- ordered K2S0.5Se0.5 [No. 12]: DFT-HSE06 theoretical Eg 2.54 eV
- Hg2Cd2SSeTe2 [No. 35]: TASK theoretical Eg 0.65 eV